Computed values

formula & space group & system & theory & remark & result \\
\hline
tetragonal (P42/nmc) ZrO2 with Sc on 3.12% of the cation sites and Ta on 3.12% of the cation sites & - & stress-free, one quasi-random Zr30ScTaO64 cell & LDA & not checked against measurements & pseudocubic lattice parameter, shortest axis 5.026 angstrom; middle pseudocubic lattice parameter 5.027 angstrom; longest edge of the pseudocubic cell 5.108 angstrom \\
reaction Co(EtCp)* → Co(cyclo[C(CHCH3)CHCHCHCH])* + H* on Co(0001) & - & - & rev-vdW-DF2 & this method puts whole depositions too far uphill & reaction energy for separately adsorbed reactants and products 0.13 eV \\
non-crystalline InGaZnO4 formed by cooling at 3 kelvin per picosecond & - & Ga atom (bonded to 4 O; 3.00 Å from the defect) at an O vacancy (charge 0; the missing O was bonded to 1 Ga and 2 Zn; nearest metals Ga at 1.4 Å, Zn at 1.8 Å, Zn at 1.9 Å, Ga at 2.9 Å and Ga at 3.0 Å) & r2SCAN & such values missed their lab check; a learned potential made the glass & ⁷¹Ga quadrupole coupling constant (C_Q) 20.2 MHz; EFG tensor asymmetry 0.79 \\
HBr adsorption on Si(100)-2×1 with a single H on each atom of every dimer & - & coverage 0.85 per nm², intact & RPBE-D3//r2SCAN+rVV10 & not checked against measurements & ΔE_ads (negative means binding) -0.17 eV \\
gas-phase DI channel e⁻ + SOF2 → 2e⁻ + SF2⁺ + O & - & - & B2GP-PLYP-D3(BJ)//ωB97X-D3(BJ) & not checked against measurements & thermodynamic threshold energy at 0 K 15.40 eV \\
fluorinated rutile TiO2(110), with 5.2 terminal F and 5.2 bridging F per nm² & - & band of the skeletal bend at Ti bonded to two F and four O (mixed with the symmetric Ti-F stretch of F bonded to two Ti; motion of the slab's own bonds; 3 modes per cell), 1.1 nm² cell & r2SCAN+rVV10 & not checked against measurements; one of several forms of this termination; less sure, as it couples to atoms that were held & surface-normal component of the infrared intensity per cell 70 km/mol \\
reaction Si2H6* → 2 SiH3* on Ni/Si-terminated NiSi(111) precovered with 2.6 Si per nm² & - & 1.16 nm² cell & rev-vdW-DF2 & this method missed its lab check on clean surfaces' barriers; it binds differently on the clean surface & transition-state energy relative to that on the clean surface, both referenced to the gas phase 0.20 eV \\
AlN, layered hexagonal, buckling suppressed by constraint, cation-site dopants Ca (8.33%) and Si (8.33%) & - & clamped to the wurtzite phase's (0001) plane at -3% biaxial strain, one quasi-random Al40Ca4Si4N48 cell & PBEsol & not checked against measurements & energy relative to the wz film 606.7 meV per formula unit \\
Si–C bond cleavage in the SiC or SiCO cluster model Si(OH)2F-CH2SiH3 by HF in aqueous solution & - & 3 further explicit waters, etchant at 1 mol/L, a second alternative to the lowest path found, associative path & r2SCAN-D4/SMD//B3LYP-D4 & this method missed its lab check & ΔG‡ at 25 °C (maximum rise in G from the reactants or any prior minimum) 138.4 kJ/mol \\
carbon-doped oxide (SiCOH) with one CH3 per Si (amorphous Si22C22O33H66 model) & - & reaction Si-CH3 + H2O → Si-OH + CH4 of one molecule with one Si-CH3 bond, at one 1.84 Å bond picked for a low transition state, with the attacked Si bonded to 3 O and 1 C, and the leaving C to 3 H and 1 Si at angles of 111°, 111° and 112° to the bond & r2SCAN+rVV10 & the glass is a bond-switching model & ZPVE contribution to the reactant-complex energy (w.r.t. the infinitely separated molecule and glass) 0.08 eV; transition-state ΔZPE with respect to the free molecule and the bare glass -0.04 eV; zero-point vibrational energy correction to ΔE_rxn (from the separated molecule and glass, by-product taken out to the gas phase) 0.03 eV \\
SiO2 glass of ordinary density modelled by the bond-switching method & - & reaction Si-O + HF → Si-F + H-O of one molecule with one Si-O bond, at one 1.64 Å bond picked for a low transition state, with the attacked Si bonded to 4 O, and the leaving O to 2 Si at an angle of 129° to the bond & r2SCAN+rVV10 & the glass is a bond-switching model; the highest of 2 saddles & calculated Eg(Γ) at the transition state 6.20 eV \\
CH3NCH* dissociation into CH3N* and CH* on the Al-terminated θ-CuAl2(001) surface & - & - & RPBE//rev-vdW-DF2 & not checked against measurements & reaction energy for separately adsorbed reactants and products -1.19 eV \\
dissociation of adsorbed cyclo[C(CCH2)CHCHCHCH] into cyclo[C(CCH)CHCHCHCH]* and H* on Al/Ir-terminated IrAl(110) & - & - & RPBE//rev-vdW-DF2 & not checked against measurements & reaction energy for separately adsorbed reactants and products -0.13 eV \\
amorphous In2O3 & - & In atom (bonded to 4 O; 3.92 Å from the defect) at interstitial H (charge +1; as a hydroxyl; nearest metals In at 2.7 Å, In at 2.7 Å, In at 2.7 Å, In at 2.8 Å and In at 2.9 Å) & r2SCAN & not checked against measurements; a learned potential made the glass; without the cell's charged background, about 0.2 eV higher per unit of positive charge; with the core hole its sign may differ & initial-state ΔBE(In 1s) vs. the In mean in the defect-free film -0.24 eV; In 1s BE shift (initial state only, same atom, defective minus pristine) 0.01 eV \\
gas-phase ligand exchange RuCp2 + AlCl3 → RuCpCl + AlCpCl2 & - & - & ωB97X-D3(BJ) & - & TS entropy at 298 K and 1 bar relative to separated reactants (singlet pathway, step 1 of 2) -158.2 J/(mol K); zero-point vibrational energy (ZPVE) of the transition state relative to the separated reactants for singlet step 1 of 2 0.0 kJ/mol \\
rhodium aluminide & Pm-3m, cubic & aluminum atoms randomly occupying rhodium lattice sites, 6.1 per 100 lattice sites, or 12% of the Rh sites & r2SCAN on PBEsol geometries & - & approximate Rh share of the projected DOS at the Fermi level 94 %; approximate Al share of the projected DOS at the Fermi level 6 % \\
the reactant complex of the gas-phase insertion WOCl4 + SiH2 → WO(SiH2Cl)Cl3 & - & singlet & ωB97X-D3(BJ) & - & W–Cl distance (bond broken in the reaction) 2.42 angstrom; MBO of the W–Cl bond that breaks in the reaction 0.65; W-Si bond distance (bond that forms during the reaction) 3.16 angstrom; MBO of the W–Si bond that forms in the reaction 0.22; Si-Cl bond distance (bond that forms during the reaction) 2.35 angstrom; MBO of the Si–Cl bond that forms in the reaction 0.60 \\
hydrogenated a-SiCN containing 21 atom % H (Si46N32C26H28 supercell) & - & reaction Si-N + HF → Si-F + H-N of one molecule with one Si-N bond, lowest found in a search over such bonds & r2SCAN+rVV10 & this method missed its lab check on reaction energies; the glass is a bond-switching model; this glass's gap and easiest reactions may be those of defects & ΔEr with respect to the isolated gas molecule and the empty glass host (exothermic if < 0) -2.20 eV \\
krypton–lutetium neutral-atom pair in isolation & - & lowest electronic state found, relative to the separate atoms & scalar-relativistic LDA & not checked against measurements & E_int at R = 3.75 Å -0.089 eV \\
clean (110) surface of IrO2 & - & etch step CF4(g) → CF3 (on 1 Ir and 1 O) + F (on 1 Ir) (CF4 breaking its C-F bond), 1.20 nm² cell & rev-vdW-DF2//r2SCAN+rVV10 & not checked against measurements; a structure isn't fully relaxed; its electronic state is in doubt & reverse barrier 2.89 eV \\
fluorine–antimony neutral-atom pair in isolation & - & lowest electronic state found, spin-unrestricted & scalar-relativistic r2SCAN & - & ⟨S**2⟩ at r = 1.1 Å 2.01; ⟨S**2⟩ at r = 1.2 Å 2.01; ⟨S**2⟩ at r = 1.3 Å 2.01; ⟨S**2⟩ at r = 1.4 Å 2.01; ⟨S**2⟩ at r = 1.5 Å 2.01; ⟨S**2⟩ at r = 1.6 Å 2.01 \\
gas-phase reaction Mo(NMe2)4 + NH3 → Mo(NH2)(NMe2)3 + HNMe2 & - & - & PBE0-D3(BJ) & not checked against measurements; the barrier from the reactants' complex may be much higher & ΔH‡ (298 K), one step, relative to separated reactants 50.5 kJ/mol; entropic term ΔS‡ of the one-step barrier at 298 K and 1 bar, measured from separated reactants -162 J/(mol K) \\
boron–sodium neutral-atom pair in isolation & - & lowest electronic state found, the interaction energy over the bare nuclei's repulsion & scalar-relativistic r2SCAN & not checked against measurements & screening function at r = 0.6 Å 0.0768; screening function at r = 0.7 Å 0.0529; screening function at r = 0.8 Å 0.0375; screening function at r = 0.9 Å 0.0276; screening function at r = 1 Å 0.0210; screening function at r = 1.1 Å 0.0164 \\
4H-silicon carbide & P63mc, hexagonal & C_i, 4H polytype, charge +2, on the C site with 4 Si at 1.89 Å & r2SCAN & such values missed their lab check & ΔEB(C 1s) w.r.t. perfect bulk (initial-state approx., 1 atom, 0.0 Å from defect center) 3.00 eV; ΔEB(C 1s) w.r.t. perfect bulk (initial-state approx., 1 atom, 1.3 Å from defect center) 2.93 eV; initial-state EB(defective) − EB(pristine) for C 1s, averaged over 4 atoms 2.7 Å from the defect center 0.91 eV; initial-state EB(defective) − EB(pristine) for C 1s, averaged over 3 atoms 3.1 Å from the defect center 1.00 eV; ΔEB(C 1s) w.r.t. perfect bulk (initial-state approx., 1 atom, 3.2 Å from defect center) 1.01 eV \\
rutile tin dioxide & - & O_i, in its lowest form at each charge & DD-r2SCAN & not checked against measurements & minimum eigenvalue of the elastic dipole tensor P(q = +2), electron chemical potential at the VBM (positive for a defect that expands the host) 6.2 eV; P2 (principal elastic dipole components ordered P1 ≤ P2 ≤ P3, positive = expansive), q = +2, EF = E_VBM 10.7 eV; most positive principal value of the elastic dipole tensor for charge state +2, Fermi level pinned at the VBM (positive for an expansive defect) 14.4 eV \\
a free-standing (001) film of 6 cation layers cut from polar orthorhombic (Pca21) HfO2 & - & polar axis c, with 2 H2O taken up on each face per 26 Å² cell, faces named by its polarization as cut & r2SCAN+rVV10 & not checked against measurements; the film left that phase as it relaxed, and what it became depends on the search & percent change in the distance between cation planes 1 and 2 with respect to the bulk (counting from the positively polarized surface) -8.2 %; percent change in the distance between cation planes 2 and 3 with respect to the bulk (counting from the positively polarized surface) 11.9 %; percent change in the distance between cation planes 3 and 4 with respect to the bulk (counting from the positively polarized surface) -8.8 %; percent change in the distance between cation planes 4 and 5 with respect to the bulk (counting from the positively polarized surface) 11.9 %; percent change in the distance between cation planes 5 and 6 with respect to the bulk (counting from the positively polarized surface) -8.2 % \\
monoclinic zirconium dioxide & P21/c, monoclinic & Al_Zr, net spin 1 μB at charge 0 and 0 μB at charge -1 & HISS & the same atoms are lower as another defect; such values missed their lab check & lattice relaxation energy in charge state 0, starting from the relaxed structure of charge state -1 1.57 eV; Huang–Rhys factor in charge state 0, starting from the geometry of charge state -1 38; energy of the effective phonon mode at charge 0, 1D configuration coordinate for the 0/-1 transition 38 meV; lattice relaxation energy in charge state -1, starting from the relaxed structure of charge state 0 1.59 eV; Huang–Rhys factor in charge state -1, starting from the geometry of charge state 0 38; energy of the effective phonon mode at charge -1, 1D configuration coordinate for the 0/-1 transition 38 meV \\
aluminum & Fm-3m, cubic & 90° Lomer dislocation, Burgers vector 1/2⟨110⟩, line along ⟨110⟩, glide plane (001), core structure: compact, dipole array with cores 42 Å apart & PBEsol & not checked against measurements & minimum Voronoi atomic volume deviation from the bulk value in the core region -4.1 %; max. ΔV/V_bulk of the atomic Voronoi cells at the core 14.8 % \\
Br⁻ + CCl2Br⁺ ion-pair channel of gas-phase CCl2Br2 under electron impact & - & - & r2SCAN-D4//ωB97X-D3(BJ) & not checked against measurements & thermodynamic threshold energy at 0 K 6.71 eV \\
bare Ru(0001) & - & (cyclopentadienyl)trimethoxohafnium adsorbed on a full inhibitor layer of acetic acid (bound by AcOH → C2H3O2* + ½ H2; 7.6 per nm²), less one molecule per cell,, 1.57 nm² cell & transition-state theory on optB88-vdW//r2SCAN+rVV10 & not checked against measurements; with estimated vibrations & Arrhenius E_des for intact molecular desorption at 250 °C 0.85 eV; decadic logarithm of the molecular desorption rate constant in s⁻¹ at 150 °C 8.2; decadic logarithm of the molecular desorption rate constant in s⁻¹ at 250 °C 10.2; decadic logarithm of the molecular desorption rate constant in s⁻¹ at 350 °C 11.5 \\
gaseous SO2 & - & name: sulfur dioxide & r2SCAN-D4//ωB97X-D3(BJ) & not checked against measurements & first adiabatic ionization energy 12.02 eV; vertical electron affinity EA_v 0.86 eV; VDE (anion) 1.48 eV \\
scandium trialuminide & Pm-3m, cubic & interstitial argon (Ar_i) diffusion, at rest Ar takes a site of Al and pushes that atom out & RPBE on rescaled r2SCAN geometries & not checked against measurements; the small cell strains the interstitial, raising its energy & migration barrier for 3D diffusion without ZPE correction 1.91 eV; migration energy Em for three-dimensional diffusion including r2SCAN ZPE 1.92 eV \\